NpRb2CsO5 [Immm]
functional: r2SCAN
energy separation between the two highest valence bands: 0.00 eV

C11H14N2OS [P-1]
functional: r2SCAN+rVV10
energy separation between the two highest valence bands: 0.08 eV

Bi7Cs3Se12 [Cm]
functional: r2SCAN+rVV10
energy separation between the two highest valence bands: 0.42 eV

SrBi2Nb2O9 [Cmc21]
functional: r2SCAN
energy separation between the two highest valence bands: 0.00 eV

ordered Cs0.5Li0.5LaS2 [Cmcm]
functional: r2SCAN+rVV10
energy separation between the two highest valence bands: 0.00 eV

Sc2Cs3As3 [P2_1/m]
functional: r2SCAN+rVV10
energy separation between the two highest valence bands: 0.33 eV

HfGa2Br4Cl2 [C2/m]
functional: r2SCAN+rVV10
energy separation between the two highest valence bands: 0.33 eV

Pr2O2S [P-3m1]
functional: r2SCAN
energy separation between the two highest valence bands: 0.00 eV

Na2LiAsS4 [I-42m]
functional: r2SCAN
energy separation between the two highest valence bands: 0.00 eV

Nb2Tl4O7 [P-3m1]
functional: r2SCAN+rVV10
energy separation between the two highest valence bands: 1.02 eV

LaSrON [Pmma]
functional: r2SCAN
energy separation between the two highest valence bands: 0.21 eV

Ra3PoSe2 [P-3m1]
functional: r2SCAN+rVV10
energy separation between the two highest valence bands: 0.00 eV